1. VNiGe(010) (P21/m), 6.1 Å film: GGA-PBEsol surface energy per unit area 2.21 J m⁻²
2. Mg3Pt2Au (P4/mmm), neutral Pt vacancy, 54-atom cell, from the pure elements: r²SCAN defect formation enthalpy ΔH_f 1.88 eV
3. NbV2Ga2(001) (C2/m), 9.7 Å film: HSE calculated energy gap 0.00 eV
4. BeCdSe2 (Pna21): DD-r2SCANH calculated largest energy gap near the Fermi level 3.299 eV, calculated ε(lowest unoccupied) − ε(highest occupied) 3.299 eV
5. ZrIrPdAl (F-43m), Ti substitutional on Zr, 1 in 8: r²SCAN density of states within about 0.4 eV of the Fermi energy 0.546 states/eV per atom
6. HfAuAl (P63/mmc), (11-20) surface, 8.9 Å film: LDA (remark: doubtful: it includes the strain energy of another functional's geometry) surface energy per unit area 2.15 J m⁻²
7. Ca2ZrO4 (Pbam), (010) surface, 19.6 Å film: GGA-PBEsol surface energy per unit area 1.16 J m⁻²
8. TiSnSe4 (C2/m): r2SCAN+D3(BJ) (remark: doubtful: it includes the strain energy of another functional's geometry) ΔH_f -0.78 eV/atom
9. La2PtPd2 (Immm): GGA-PBEsol ΔH_f -0.85 eV/atom
10. VTeSe4 (C2/m), sheet, 2 layers: rVV10 density of states within about 0.2 eV of the Fermi energy 0.358 states/eV per atom, near-E_F spin polarization 74.88 %, maximum spin magnetic moment on a single atom 1.304 μB
11. RuPt2 (I4/mmm), neutral H interstitial, 27-atom cell: r²SCAN displacement d_max of the most displaced host atom 0.041 angstrom
12. Ni3C (P6322), Cu substitutional on Ni, 1 in 18: HSE (remark: doubtful: it includes the strain energy of another functional's geometry) substitutional energy 0.37 eV
13. Si4CGe3(11-20) (P3m1), 3.7 Å film: GGA-PBEsol E_vac − E_VBM 5.08 eV
14. RuCo2Ni(11-20) (P-6m2), 7.7 Å film: LDA density of states within about 0.2 eV of the Fermi energy 1.705 states/eV per atom, near-E_F spin polarization -40.53 %, maximum spin magnetic moment on a single atom 1.769 μB
15. Zr4AuGe (P4/mcc), Si substitutional on Ge, 1 in 4: GGA-PBEsol density of states within about 0.4 eV of the Fermi energy 0.953 states/eV per atom
16. Mo2RuNi (P4/mmm), Mn substitutional on Ni, 1 in 8: r²SCAN unit-cell edge length a 3.792 angstrom, unit-cell edge length c 3.843 angstrom, doped-site bond distance d_avg, averaged over the 12 nearest neighbours 2.725 angstrom, relative variation of the volume per atom 0.797 %
17. TaFeB (P31m), P substitutional on B (6-fold site), 1 in 9: GGA-PBEsol unit-cell edge length a 5.928 angstrom, unit-cell edge length c 3.218 angstrom, doped-site bond distance d_avg, averaged over the 6 nearest neighbours 2.258 angstrom, relative variation of the volume per atom 1.976 %
18. Ni8AgCu4Sn3 (Pmmm), In substitutional on Sn (site 1 of 2), 1 in 6: GGA-PBEsol density of states within about 0.4 eV of the Fermi energy 0.484 states/eV per atom
19. Rh7Ni2(0001) (P-31m), 12.8 Å film: vdW-DF-C09 work function φ 5.30 eV
20. NbVC(010) (Pnma), 8.9 Å film: GGA-PBEsol density of states within about 0.2 eV of the Fermi energy 0.589 states/eV per atom
21. Lu2Cr2CSi2 (Fmmm): GGA-PBEsol mean atomic volume 14.8 Å3/atom
22. L12 AgCu3 (Pm-3m), (111) surface, 4.3 Å film: r²SCAN (remark: doubtful) work function φ 4.69 eV
23. Ti2NbAl9 (Immm): r²SCAN mean atomic volume 15.7 Å3/atom
24. rhombohedral KO3I(11-20), 6.2 Å film: HSE06@PBE electron affinity 2.36 eV